{"compound": "monoclinic Ba3Sr3Ca8", "space_group": "C2/m", "method": "r2SCAN meta-GGA", "minimum Ca–Ca interatomic distance [Å]": 3.81, "NN Sr–Ca separation [Å]": 4.03, "NN Ba–Ca separation [Å]": 4.10}
{"compound": "monoclinic K3NbO(HF2)F5", "space_group": "C2/c", "method": "HSE06 hybrid DFT", "computed electronic band gap [eV]": 6.31}
{"compound": "tetragonal Fr5AgO2Se", "space_group": "P4/mmm", "method": "r²SCAN+rVV10", "conduction-band effective mass [m₀]": 0.45}
{"compound": "tetragonal Ti2N2F", "space_group": "I4/mmm", "method": "r2SCAN meta-GGA", "unscreened free-carrier plasma energy ħω_p [eV]": 4.35, "lowest of the three principal unscreened plasma energies [eV]": 2.70, "energy of the lowest-lying plasmon [eV]": 12.16, "solar absorptivity of the opaque material [%]": 63, "visible light transmission (VLT) through a 10 nm film [%]": 73, "hyperbolic bandwidth [eV]": 0.00}
{"compound": "cubic ScMnPd2", "space_group": "Fm-3m", "method": "r²SCAN + SOC", "spin-only magnetisation [T]": 0.80}
{"compound": "Hf3NbN", "space_group": "Pm-3m", "method": "r2SCAN meta-GGA", "mean atoms-in-molecules (AIM) charge on Hf [e]": 1.03, "mean atoms-in-molecules (AIM) charge on Nb [e]": -1.02, "mean atoms-in-molecules (AIM) charge on N [e]": -2.06}
{"compound": "orthorhombic SrAu2In5", "space_group": "Immm", "method": "r2SCAN meta-GGA", "shear modulus G [GPa]": 23.0, "E-modulus [GPa]": 61.1, "lateral contraction ratio ν": 0.33, "D_calc [g cm⁻³]": 8.84, "bulk modulus [GPa]": 58.6, "A^U": 0.45}
{"compound": "monoclinic LiCd2InSe4", "space_group": "Cm", "method": "r²SCAN+rVV10 shifted to the HSE06 gap", "refractive index extrapolated to infinite wavelength": 2.41, "high-frequency dielectric constant": 5.79, "RI at 589 nm": 2.61, "birefringence in the long-wavelength limit": 0.042, "birefringence at 589 nm": 0.103, "absorption threshold for vertical transitions at α = 1 μm⁻¹ [eV]": 1.79}
{"compound": "Tl2PbGe2S6", "space_group": "C2/c", "method": "r²SCAN+rVV10", "volume per atom [A^3/atom]": 26.1}
{"compound": "orthorhombic Cu3Mo2O9", "space_group": "Pnma", "method": "r2SCAN meta-GGA", "VB1–VB2 splitting in the spin channel of the VBM [eV]": 0.00}
{"compound": "C2H6TeI2", "space_group": "C2/c", "method": "r²SCAN+rVV10", "mean atoms-in-molecules (AIM) charge on C [e]": -0.40, "mean atoms-in-molecules (AIM) charge on H [e]": 0.08, "mean atoms-in-molecules (AIM) charge on Te [e]": 1.11, "mean atoms-in-molecules (AIM) charge on I [e]": -0.40}
{"compound": "orthorhombic C6H2Br2N2O", "space_group": "P212121", "method": "r²SCAN + SOC", "valence-band spin splitting Δv [meV]": 14, "magnitude of the conduction-band spin splitting [meV]": 0.00}